DFT results

formula	symmetry	system	method	result	expt.
monoclinic AlVO2(BO3)	P21/c, No. 14	-	r²SCAN+U	D_calc 3.25 g/cm³; energy above the convex hull of competing phases 50 meV per atom	-
Ti8Cr4InSn3	P-43m	-	DFT-r2SCAN	D_calc 6.35 g/cm³; energy above the convex hull of competing phases 11 meV per atom; cohesive energy 4.23 eV atom⁻¹; total density of states (TDOS) at EF 0.42 per eV per atom	-
monoclinic SrTiNb2N5	P21/m, No. 11	-	DFT-r2SCAN	D_calc 5.46 g/cm³; energy above the convex hull of competing phases -24 meV per atom; cohesive energy 6.19 eV atom⁻¹; total density of states (TDOS) at EF 0.13 per eV per atom	-
orthorhombic MgNiO2	Pnnm, No. 58	-	r²SCAN+U	D_calc 5.14 g/cm³	-
CuSiO	C222	-	DFT-r2SCAN	D_calc 4.27 g/cm³; energy above the convex hull of competing phases 93 meV per atom; cohesive energy 5.25 eV atom⁻¹; total density of states (TDOS) at EF 0.13 per eV per atom	-
triclinic CrVF7	P-1, No. 2	-	r²SCAN+U+rVV10	D_calc 3.74 g/cm³; energy above the convex hull of competing phases 50 meV per atom	-
orthorhombic Al2MoO6	Pbcn, No. 60	-	DFT-r2SCAN	D_calc 4.69 g/cm³; energy above the convex hull of competing phases 77 meV per atom; cohesive energy 6.02 eV atom⁻¹	-
tetragonal NaLi3Ca3B21AsF	P4/mmm, No. 123	-	r²SCAN+rVV10	D_calc 2.50 g/cm³; energy above the convex hull of competing phases 51 meV per atom; cohesive energy 5.56 eV atom⁻¹; total density of states (TDOS) at EF 0.04 per eV per atom	-
orthorhombic RhSbSe	Pmn21, No. 31	non-spin-polarized	r²SCAN+rVV10	D_calc 8.18 g/cm³; cohesive energy 4.40 eV atom⁻¹; total density of states (TDOS) at EF 0.06 per eV per atom	RhSbSe (pyrite type, P213): density 8.56 g/cm³ (298 K, ordered, X-ray density)
triclinic Cu6B12O25	P1, No. 1	-	r²SCAN+U	D_calc 3.98 g/cm³; energy above the convex hull of competing phases 62 meV per atom	-
monoclinic Ta4CuC	C2/m, No. 12	-	DFT-r2SCAN	D_calc 14.74 g/cm³; energy above the convex hull of competing phases 72 meV per atom; cohesive energy 7.50 eV atom⁻¹; total density of states (TDOS) at EF 0.56 per eV per atom	-
trigonal Ga2ZrO3	P-31m, No. 162	-	DFT-r2SCAN	D_calc 4.99 g/cm³; energy above the convex hull of competing phases 240 meV per atom; cohesive energy 5.54 eV atom⁻¹; total density of states (TDOS) at EF 0.14 per eV per atom	-
trigonal Na2GaNb2N5	P3m1, No. 156	-	DFT-r2SCAN	D_calc 5.19 g/cm³; energy above the convex hull of competing phases 53 meV per atom; cohesive energy 5.06 eV atom⁻¹	-
triclinic SiSeF8	P1, No. 1	-	r²SCAN+rVV10	D_calc 3.10 g/cm³; energy above the convex hull of competing phases 17 meV per atom; cohesive energy 4.06 eV atom⁻¹	-
monoclinic Ge3As2Se3	Cm, No. 8	-	r²SCAN+rVV10	D_calc 4.66 g/cm³; energy above the convex hull of competing phases 93 meV per atom; cohesive energy 3.42 eV atom⁻¹	-
hexagonal NpPd2Sb	P63/mcm, No. 193	-	r²SCAN+rVV10	D_calc 11.58 g/cm³; energy above the convex hull of competing phases 13 meV per atom; cohesive energy 4.92 eV atom⁻¹; total density of states (TDOS) at EF 0.11 per eV per atom	-
triclinic Mo9Ge	P-1, No. 2	-	DFT-r2SCAN	D_calc 10.00 g/cm³; energy above the convex hull of competing phases 110 meV per atom; cohesive energy 5.41 eV atom⁻¹; total density of states (TDOS) at EF 0.60 per eV per atom	-
MoNiIrSi2	I4/mmm	-	DFT-r2SCAN	D_calc 10.14 g/cm³; energy above the convex hull of competing phases 242 meV per atom; cohesive energy 5.71 eV atom⁻¹; total density of states (TDOS) at EF 0.67 per eV per atom	-
triclinic Ca2RuO5	P-1, No. 2	-	DFT-r2SCAN	D_calc 4.38 g/cm³; energy above the convex hull of competing phases 101 meV per atom; cohesive energy 5.20 eV atom⁻¹	-
triclinic Ni2IrO5	P-1, No. 2	-	r²SCAN+U	D_calc 8.26 g/cm³; energy above the convex hull of competing phases 47 meV per atom; total density of states (TDOS) at EF 0.33 per eV per atom	-
monoclinic TiPd3Si3	Pm, No. 6	-	DFT-r2SCAN	D_calc 7.28 g/cm³; energy above the convex hull of competing phases 125 meV per atom; cohesive energy 4.97 eV atom⁻¹; total density of states (TDOS) at EF 0.44 per eV per atom	-
orthorhombic SrCu4O3	Pmmm, No. 47	-	DFT-r2SCAN	D_calc 6.40 g/cm³; energy above the convex hull of competing phases 91 meV per atom; cohesive energy 4.31 eV atom⁻¹; total density of states (TDOS) at EF 0.19 per eV per atom	-
Y5Pt2Bi	I4/mcm	-	DFT-r2SCAN	D_calc 8.25 g/cm³; energy above the convex hull of competing phases 8 meV per atom; cohesive energy 5.31 eV atom⁻¹; total density of states (TDOS) at EF 0.80 per eV per atom	-
cubic W3Ge	Pm-3n, No. 223	non-spin-polarized	DFT-r2SCAN	D_calc 16.95 g/cm³; cohesive energy 6.77 eV atom⁻¹; total density of states (TDOS) at EF 0.406 per eV per atom	-